crystal, space group, functional, energy of formation [eV/atom]
SrVN2, P21/c, r²SCAN, -1.28
Nb13Au3, #47, r²SCAN, -0.11
Rb3Cr2NpSe6, C2/m, r²SCAN+rVV10, -1.29
ScNi6Ge6, #71, r²SCAN, -0.37
TaPd2Au6, #12, r²SCAN, -0.13
CsBaZnBr5, C2/c, r²SCAN+rVV10, -1.79
Ta2Rh5Ge, #55, r²SCAN, -0.62
Pa(SO4)2Cl, #164, r²SCAN, -1.97
K2MgBr2Cl2, #139, r²SCAN+rVV10, -2.10
Ca2ScAg3, #123, r²SCAN, -0.26
Zr4AgZn3, #123, r²SCAN, -0.21
Li6WO6, R-3, r²SCAN, -2.31
Pm6CoBr10, #2, r²SCAN+rVV10, -1.78
BaPd5Ge3, #63, r²SCAN, -0.65
YAuGa, P63/mmc, r²SCAN, -0.89
Cs2VAs2, #72, r²SCAN+rVV10, -0.67
Pd2HfGa, P63/mmc, r²SCAN, -0.76
NbWRh6, #187, r²SCAN, -0.43
Na2NiSeS, #36, r²SCAN, -0.92
La5In, #65, r²SCAN, -0.22
Ba2ScInS5, #36, r²SCAN+rVV10, -1.98
Ca2MnAl2Si3O13, P21/m, r²SCAN+U, -3.07
tin niobate, #146, r²SCAN, -2.56
K2ScCrO4, P2/m, r²SCAN+U, -2.60